First-principles data

MgPd6Au in P4/mmm, No. 123 by r²SCAN => Fermi-level DOS including spin-orbit effects 1.01 per eV per atom
RhPd2 in I4/mmm by r²SCAN => bulk modulus 200 GPa
VIr2Pd in Ama2, No. 40 by r²SCAN => 450 nm reflectance 70 %, 550 nm reflectance 68 %, 633 nm reflectance 65 %, 650 nm reflectance 65 %
Y3Mn3S8 in R-3m, No. 166 by r²SCAN => per-atom electron population of the occupied Y(4d) states 1.8, per-atom electron population of the occupied Mn(3d) states 5.2, Mn 3d-band center vs. EF (occupied states) -3.10 eV, per-atom electron population of the occupied S(3p) states 4.9, S 3p-band center vs. EF (occupied states) -2.61 eV
Ba3AgPdO6 in R-3c, No. 167 by r²SCAN => per-atom electron population of the occupied Ag(4d) states 9.7, Ag 4d-band center vs. EF (occupied states) -3.00 eV, per-atom electron population of the occupied Ba(5p) states 5.8, Ba 5p-band center vs. EF (occupied states) -11.30 eV, per-atom electron population of the occupied Pd(4d) states 7.9, Pd 4d-band center vs. EF (occupied states) -4.18 eV
C28H26CuN4O6 in P-1, No. 2 by HSE06 => largest magnitude of the magnetisation integrated over one Cu-centred atomic sphere 0.71 μ_B
CsCrP2TeS6 in C2, No. 5 by r2SCAN+rVV10 => magnetic moment 0.0 μ_B/atom
La4IrSn in C2/c by r²SCAN => La 5d partial density of states at the Fermi level per eV per La atom 0.87, La 4f partial density of states at the Fermi level per eV per La atom 0.10, Ir 5d partial density of states at the Fermi level per eV per Ir atom 0.15, Sn 5s partial density of states at the Fermi level per eV per Sn atom 0.022, Sn 5p partial density of states at the Fermi level per eV per Sn atom 0.25